| compound | symmetry | theory | result |
|---|---|---|---|
| tetragonal OsNdSi₃ | No. 107 | DFT (r2SCAN) | real dielectric function ε_1(633 nm) 4.5; dielectric loss factor ε″ at 633 nm wavelength 24 |
| tetragonal InV₂Ti₂ | No. 139 | DFT (r2SCAN) | abs(C_Q) for V 2.59 MHz; V NQR frequency ν_NQR (highest line) 0.554 MHz; V_zz(In) -6.47 ×10²¹ V/m²; asymmetry parameter η of the In EFG tensor 0.00; abs(C_Q) for In 121 MHz; In NQR frequency ν_NQR (highest line) 20.1 MHz |
| rhombohedral Co₃Fe₂ | No. 166 | DFT (r2SCAN) | average imaginary part of the interband relative permittivity (800–2500 nm) 20 |
| tetragonal AlYLa₆ | No. 123 | DFT (r2SCAN) | electron occupation of the 5d subshell per lanthanum atom 2.3; barycentre of the filled part of the La 5d band referenced to the Fermi energy -0.96 eV; electron occupation of the 4f subshell per lanthanum atom 0.1; barycentre of the filled part of the La 4f band referenced to the Fermi energy -0.63 eV; electron occupation of the 4d subshell per yttrium atom 1.8; barycentre of the filled part of the Y 4d band referenced to the Fermi energy -0.77 eV |